crystal, space group, system, method, remark, result
HfZrO4, No. 65, tantalum on the hafnium site, HSE06 hybrid DFT, "spin-orbit coupling matters here, and is left out; less sure for a partly filled d or f shell; the host's gap may be too narrow; this method missed its lab check", donor level (+1/0) above E_v 4.52 eV; donor level (+1/0) below E_c 0.79 eV
Nb_Mo point defect in suspended monolayer 2H-MoTe2, -, -, HSE06 hybrid DFT, such values missed their lab check, acceptor level (0/-1) above E_v 0.47 eV; acceptor level (0/-1) below E_c 1.09 eV; position of the 0/-1 defect transition level relative to E_vac -4.74 eV
anatase (TiO2), -, interstitial palladium, r2SCAN with HSE06 band edges, a lower state may be missing; less sure for a partly filled d or f shell; the host's gap is unsure, double donor level (+2/+1) above E_v 2.89 eV; double donor level (+2/+1) below E_c 0.75 eV; donor level (+1/0) above E_v 3.22 eV; donor level (+1/0) below E_c 0.42 eV
low quartz (SiO2), -, "aluminum on the silicon site, net spin 1 μB at charge 0 and 0 μB at charge -1", HSE06 hybrid DFT, -, acceptor level (0/-1) above E_v 1.32 eV; acceptor level (0/-1) below E_c 6.50 eV